DFT results

According to r²SCAN ΔSCF on r²SCAN+rVV10 geometries, a surface O atom (bonded to 4 La; 1.1 Å below the adsorbate-free surface's top heavy atom) beside reacted EtSH (split into C2H5S (on La) and H (on O)) on bare hexagonal La2O3(0001) surface (adsorbed at a surface density of 0.83 × 10¹⁴ per cm²) (remark: its lab check passed, but had no case like this; the substrate's O line converged slowly; other products may be lower) has an initial-state part of the O 1s shift (relative to the substrate's own line) of -0.33 eV. According to r²SCAN ΔSCF on r²SCAN+rVV10 geometries, an O atom (in HO2; bonded to O, and to Zn of the surface; accepting an H bond from O) of reacted H2O2 (split into HO2 (on Zn) and H (on O)) on hydroxylated wurtzite ZnO(0001), with 5.6 bridging OH per nm² (coverage 0.92 per nm²) (remark: the slab has an unscreened polarization field; the slab's own field lowers the top's lines by roughly 0.2 eV against the substrate's; other products may be lower) has an initial-state part of the O 1s shift (relative to the substrate's own line) of 0.66 eV.